* K3VO4 (P213), (110) surface: r²SCAN+U surface energy 0.34 J/m²
* tetragonal FeCoPt₂(221) slab (P4/mmm): r2SCAN surface energy 2.27 J/m²
* rhombohedral CsLaTe₂(101̄4) slab (R3̄m): r²SCAN+rVV10 surface energy 0.35 J/m²
* trigonal Au₂Sn(022̄1) slab (P3̄m1): r²SCAN+rVV10 surface energy 0.74 J/m²
* monoclinic lanthanum dititanate(001) slab: r2SCAN surface energy 0.67 J/m²
* orthorhombic MgPd₃O₆(021) slab (Cmmm): r²SCAN+rVV10 surface energy 1.54 J/m²
* orthorhombic HfZrN(010) slab (Cmmm): r2SCAN surface energy 2.27 J/m²
* orthorhombic Cs₂(NO₃)Cl(111) slab (Pnma): r²SCAN+rVV10 surface energy 0.24 J/m²
* monoclinic Sr₂BiScO₆(010) slab (P2₁/c): r2SCAN surface energy 1.29 J/m²
* SrMg2N2 (Pnma), (001) surface: r2SCAN surface energy 0.86 J/m²
* TiMo2 (P-3m1), (10-12) surface: r2SCAN surface energy 2.87 J/m²
* rhombohedral La₃Th₄N₇(123̄2) slab (R3): r2SCAN surface energy 1.06 J/m²
* hexagonal ZnMoN₂(0001) slab (P6₃mc): r2SCAN (remark: may be polar) surface energy 1.80 J/m²
* orthorhombic ZnAlON(110) slab (Pmc2₁): r2SCAN surface energy 1.80 J/m²
* orthorhombic Mg₂CdAs₂(110) slab (Fdd2): r²SCAN+rVV10 surface energy 0.72 J/m²
* cubic Dy₂RhAg(111) slab (Fm3̄m): r2SCAN surface energy 1.18 J/m²
* CaAu2Si2 (I4/mmm), (102) surface: PBEsol surface energy 1.02 J/m²
* MoSi2-type OsAl₂(001) slab: r2SCAN surface energy 2.13 J/m²
* orthorhombic germanium monosulfide(100) slab: r²SCAN+D4 surface energy 0.22 J/m²
* hexagonal beryllium telluride(101̄0) slab (P6₃mc): r²SCAN+rVV10 surface energy 0.65 J/m²
* alpha-cesium monoantimonide(001) slab: r2SCAN surface energy 0.15 J/m²
* trigonal Na₁₂Sr₂Ca(CN₂)₉(0001) slab (P3̄m1): r2SCAN surface energy 0.75 J/m²
* tetragonal KLiMgSiS₄(100) slab (I4̄): r²SCAN+rVV10 surface energy 0.57 J/m²
* rhombohedral Cs₂LiAs₇(0001) slab (R3m): r²SCAN+rVV10 (remark: perhaps lowered by a distortion) surface energy 0.28 J/m²